CoPd3 (Pm-3m)
functional: PBE
lattice parameter a: 3.863 Å

ZrHfO4 (P-4m2)
functional: HSE06@PBE
computed largest energy gap near the Fermi level: 6.304 eV
computed electronic gap between occupied and empty levels: 6.304 eV

FeSe (iron(II) selenide), two-dimensional (2D) nanosheet
functional: PBE
density of electronic states g(E) within roughly 0.4 eV on either side of the Fermi level: 0.705 states/eV per atom

Sn2Si4C5Ge (P3m1, No. 156)
functional: r2SCAN
lattice parameter a: 3.356 Å
cell parameter along the c axis: 16.90 Å

TaNbCo4 (F-43m, No. 216), nickel-on-cobalt substitution (NiCo), 1 in 16
functional: PBEsol
remark: doubtful
total spin moment per cell: 0.561 μB

La2Ni2In (P4/mbm), (100) surface, 11.3 Å film
functional: PET-OMat-S (machine-learned potential)
surface energy σ: 0.95 J/m^2

Sn2PtS4Se2, two-dimensional (2D) nanosheet
functional: RPBE
computed largest energy gap near the Fermi level: 1.554 eV
computed electronic gap between occupied and empty levels: 1.554 eV

HfTiSi2 (P21/m), (010) surface, 3.7 Å film
functional: WC
density of electronic states g(E) within roughly 0.2 eV on either side of the Fermi level: 0.747 states/eV per atom

MnZn (Pm-3m), neutral Zn vacancy, 32-atom cell
functional: PBEsol
mean outward displacement of first-shell atoms from the defect site: -0.093 Å
displacement d_max of the most displaced host atom: 0.093 Å

Zn2GeS4 (I-42m), (101) surface, 14.0 Å film
functional: PBE
electron affinity χ: 3.63 eV

TiRhCu2Al8 (P422, No. 89), neutral oxygen interstitial (O_i), 24-atom cell
functional: LDA
density of electronic states g(E) within roughly 0.4 eV on either side of the Fermi level: 0.424 states/eV per atom

NaSi2N3 (Cm), neutral N vacancy (3-fold site), 36-atom cell
functional: r2SCAN
mean outward displacement of first-shell atoms from the defect site: -0.052 Å
displacement d_max of the most displaced host atom: 0.203 Å

Mo2WO9 (Cmmm, No. 65)
functional: r2SCAN
remark: doubtful: the gap is so narrow that the bands may be inverted
electron effective mass: 0.23 mₑ

FeNiB2 (010) surface (Amm2, No. 38), 8.6 Å film
functional: PBEsol
computed E_g: 0.00 eV

Sn4S5Se3 (P1, No. 1)
functional: PBE+D3(BJ)
lattice parameter a: 3.728 Å
cell length b: 6.453 Å
cell parameter along the c axis: 12.38 Å

PbSnS2 (10-10) surface (R-3m, No. 166), 7.1 Å film
functional: PBEsol
mean nearest-neighbor separation: 2.663 Å
slab thickness d between the centres of the outermost atoms: 6.231 Å
shortest interatomic distance: 2.593 Å

In3AlP4 (R3m, No. 160), zinc-on-aluminum substitution (ZnAl), 1 in 4
functional: r2SCAN
remark: doubtful: it includes the strain energy of another functional's geometry
energy of substitution: 1.51 eV

Ir (iridium), film with its surfaces parallel to the (111) planes, about 11 Å thick, with Pd for the outermost Ir
functional: PBEsol
vacuum work function: 5.15 eV

α-GeSe (Pnma), sheet, 1 layer
functional: LDA
ΔH_f: -0.13 eV/atom

Zr3CN2 (10-10) surface (P-3m1, No. 164), 11.3 Å film
functional: LDA
vacuum work function: 3.76 eV

Cd4SSe3 (010) surface (Cm, No. 8), 8.5 Å film
functional: revPBE+D3(BJ)
remark: doubtful: it includes the strain energy of another functional's geometry
surface energy σ: 0.57 J/m^2

TiSn2O6 (C222, No. 21)
functional: PBE
cell volume per atom: 22.4 Å³/atom

NiSi (nickel monosilicide) (Pmmn, No. 59), (100)-oriented surface, 17.7 Å film
functional: PBEsol
density of electronic states g(E) within roughly 0.2 eV on either side of the Fermi level: 0.304 states/eV per atom

HfNiSi2 (Pmn21), (100) surface, 7.7 Å film
functional: PBE
density of electronic states g(E) within roughly 0.2 eV on either side of the Fermi level: 0.376 states/eV per atom

Sc3InN4 (P4/mmm), neutral N vacancy (next to 6 Sc), 32-atom cell
functional: vdW-DF
remark: doubtful
total spin moment per cell: 0.371 μB
maximum local spin moment: 0.052 μB

TaWGeSi3 (Amm2, No. 38)
functional: optB86b-vdW
computed E_g: 0.00 eV

AlAs (aluminum arsenide), cadmium-on-aluminum substitution (CdAl), 1 in 27
functional: AM05
remark: doubtful: it includes the strain energy of another functional's geometry
energy of substitution: 1.58 eV

MgI2 (magnesium iodide), two-dimensional (2D) nanosheet
functional: HSE06+D3(BJ)
computed largest energy gap near the Fermi level: 4.630 eV
computed electronic gap between occupied and empty levels: 4.630 eV

Zn2PBr (P3m1, No. 156), two-dimensional (2D) nanosheet, 4 layers
functional: PBE+D3(BJ)
remark: doubtful
vacuum work function: 4.04 eV

Zr2CN (11-20) surface (R-3m, No. 166), 4.9 Å film
functional: PBEsol
vacuum work function: 3.37 eV

Ga5AlPN2As3 (Pm)
functional: PBEsol
cell volume per atom: 18.0 Å³/atom

Fe2CoNi (110) surface (P4/mmm, No. 123), 4.0 Å film
functional: r2SCAN
remark: doubtful: it includes the strain energy of another functional's geometry
surface energy σ: 2.03 J/m^2